First-principles data

crystal & system & theory & remark & result \\
\hline
interstitial H in amorphous In2O3 (in cells of 150 atoms) & number of atoms: 150, sample index: 6 & HSE & a learned potential made the glass; the activation energy is too high, to judge by measurements on In-Ga-Zn oxides & long-range migration barrier from the deepest site (charge +1) 1.52 eV \\
hydrogen interstitial defect in amorphous In-Si-Zn oxide of metal composition In:Si:Zn = 3:1:2 & sample average & DD-PBE0 & a learned potential made the glass; the activation energy is too high, to judge by measurements on In-Ga-Zn oxides & long-range migration barrier from the deepest site (charge +1) 1.24 eV \\
H at an interstitial site in a-InGaZnO$_{4}$ & number of atoms: 168, sample index: 5 & HSE & a learned potential made the glass; the activation energy is too high, to judge by measurements & long-range migration barrier from the deepest site (charge +1) 1.20 eV \\
missing oxygen atom in amorphous In-Ga-Zn oxide with In, Ga and Zn in the atomic ratio 3:1:1 & number of atoms: 168, sample index: 7 & r²SCAN & a learned potential made the glass; not checked against measurements; corrected for the glass's own relaxation & long-range migration barrier from the deepest site (charge +2) 1.18 eV \\
H at an interstitial site in a-SnO$_{2}$ & number of atoms: 156, sample index: 6 & r²SCAN & a learned potential made the glass; the activation energy is too high, to judge by measurements on In-Ga-Zn oxides & long-range migration barrier from the deepest site (charge +1) 1.38 eV \\
hydrogen interstitial defect in amorphous In-W-Zn oxide of metal composition In:W:Zn = 3:1:2 & number of atoms: 155, sample index: 4 & DD-PBE0 & a learned potential made the glass; the activation energy is too high, to judge by measurements on In-Ga-Zn oxides & long-range migration barrier from the deepest site (charge +1) 1.57 eV \\
interstitial H in amorphous In-Ti oxide (In:Ti = 5:1) & 155-atom sample no. 5 & HSE06 (relaxed in HSE06) & a learned potential made the glass; the activation energy is too high, to judge by measurements on In-Ga-Zn oxides & long-range migration barrier from the deepest site (charge +1) 1.29 eV \\
oxygen vacancy in amorphous indium–zinc oxide (In:Zn atomic ratio 1:2) & number of atoms: 156, sample index: 5 & DD-PBE0 & a learned potential made the glass; not checked against measurements; corrected for the glass's own relaxation & long-range migration barrier from the deepest site (charge +2) 1.56 eV \\